First-principles data

| Compound | Case | Method | Remark | Result |
|---|---|---|---|---|
| Mo(CO)6* + O* → Mo(CO)5* + CO2* over Mo(110) at an O precoverage of 9.1 per nm² | lateral cell area: 1.75 nm² | harmonic transition-state theory on rev-vdW-DF2 | this method missed its lab check on clean surfaces' barriers; the barrier may be too high, as the path starts above the reactants' lowest state; the saddle has no imaginary mode on a rigid slab; may be too fast, as any rise to the separated fragments isn't counted | log10 k_fwd (s⁻¹ per site, unit coverages) at 200 °C -13.8; log10 k_fwd (s⁻¹ per site, unit coverages) at 300 °C -9.3; log10 k_fwd (s⁻¹ per site, unit coverages) at 400 °C -6.2 |
| surface reaction CH3CH(ads) + O(ads) → CH3C(ads) + OH(ads) on Ru(10-15) | - | harmonic transition-state theory on rev-vdW-DF2 | this method missed its lab check on barriers | log10 k_fwd (s⁻¹ per site, unit coverages) at 200 °C -1.2; log10 k_fwd (s⁻¹ per site, unit coverages) at 300 °C 1.3; log10 k_fwd (s⁻¹ per site, unit coverages) at 400 °C 3.0; log10 of the reverse rate coefficient in s⁻¹ per surface site at 300 °C, for unit coverages of the reacting species -0.7 |
| elementary step CH3CNCH2* → CH3CNCH* + H* on the Ni-terminated (100) surface of δ-Ni2Si (axes b < a < c) | - | harmonic transition-state theory on optB88-vdW//rev-vdW-DF2 | the same calculation in rev-vdW-DF2 missed its lab check on barriers | log10 k_fwd (s⁻¹) at 200 °C 5.3; log10 k_fwd (s⁻¹) at 300 °C 6.7; log10 k_fwd (s⁻¹) at 400 °C 7.7; log10 of the reverse rate coefficient in s⁻¹ per surface site at 300 °C, for unit coverages of the reacting species 9.2 |
| reaction of adsorbed cyclo[C(CHCH2)CHCHCHCH] with adsorbed O to adsorbed cyclo[C(CHCH)CHCHCHCH] and OH on Ir(111) | - | harmonic transition-state theory on RPBE//rev-vdW-DF2 | - | log10 k_fwd (s⁻¹ per site, unit coverages) at 200 °C -2.2; log10 k_fwd (s⁻¹ per site, unit coverages) at 300 °C 0.5; log10 k_fwd (s⁻¹ per site, unit coverages) at 400 °C 2.4; log10 of the reverse rate coefficient in s⁻¹ per surface site at 300 °C, for unit coverages of the reacting species 2.8 |